## Sr(N3)2 (space group Fddd)
revPBE+D3 results
remark: of the electrons alone, at long wavelengths
optical refractive index: 1.70
birefringence: 0.392

## cryolite (AlF6Na3)
DFT-LDA results
remark: of the electrons alone, at long wavelengths
optical refractive index: 1.40
birefringence: 0.00171
lab value: refractive index 1.338, size of the birefringence 0.001 (cryolite, single crystal, at 589 nm)

## cubic SrF2 (space group Fm-3m), on the r2SCAN structure
r²SCAN with independent particles and HSE06's gap, at long wavelengths results
optical refractive index: 1.46
birefringence: 0.000
lab value: refractive index 1.442 (C1, at 589 nm)

## Bi3FeMo2O12 (space group C2/c)
DFT (PBEsol) results
remark: of the electrons alone, at long wavelengths
optical refractive index: 2.56
birefringence: 0.182

## rock-salt SnTe (space group Fm-3m, No. 225), using the r²SCAN-relaxed structure
HSE06 hybrid DFT results
remark: on the structure from r²SCAN, of the electrons alone, at long wavelengths
optical refractive index: 6.53
birefringence: 0.000
lab value: refractive index 6.5 (at 1000 nm, 298 K)

## BaO9Te4 (space group C2/c, No. 15)
PBE+D3 results
remark: of the electrons alone, at long wavelengths
optical refractive index: 2.14
birefringence: 0.193

## alpha-BiO4Ta, after r2SCAN+rVV10 structural relaxation
r2SCAN meta-GGA results
remark: of the electrons alone, at long wavelengths
optical refractive index: 2.33
birefringence: 0.0727

## MgFe2O4 (space group Imma), on the r2SCAN+U structure
r²SCAN+U with independent particles and HSE06's gap, at 589 nm results
optical refractive index: 2.20
birefringence: 0.0558
lab value: MgFe2O4 (magnesioferrite, Fd-3m): refractive index 2.38 (approximate, artificial)

## GaP, using the r²SCAN-relaxed structure
DFT (PBEsol) results
remark: on the structure from r²SCAN, of the electrons alone, at long wavelengths
optical refractive index: 3.27
birefringence: 0.000
lab value: refractive index 3.45 (at 560 nm)

## B2 CsI, geometry optimized at the r²SCAN-D4 level
r2SCAN meta-GGA results
remark: of the electrons alone, at long wavelengths
optical refractive index: 1.77
birefringence: 0.000
lab value: refractive index 1.84 (emission peak 420 nm)

## B1 IRb
B3LYP results
remark: of the electrons alone, at long wavelengths
optical refractive index: 1.59
birefringence: 0.000
lab value: refractive index 1.62 (at 1550 nm)

## orthorhombic Br3CsPb (space group Pnma, No. 62)
r²SCAN0 results
remark: of the electrons alone, at long wavelengths
optical refractive index: 1.94
birefringence: 0.0323

## gamma(H)-Bi2MoO6
revPBE results
remark: it relaxed far from the starting structure; of the electrons alone, at long wavelengths
optical refractive index: 2.07
birefringence: 0.0648

## double perovskite Ba2CoO6W
PBEsol+U results
remark: of the electrons alone, at long wavelengths, on the crystal relaxed again in that
optical refractive index: 2.28

## cubic ClNaO3
r²SCAN0 results
remark: of the electrons alone, at long wavelengths
optical refractive index: 1.49
birefringence: 0.000
lab value: refractive index 1.513 (at 656.3 nm, 298 K)

## scheelite F4GdLi
PBE0 results
remark: of the electrons alone, at long wavelengths
optical refractive index: 1.49
birefringence: 0.0335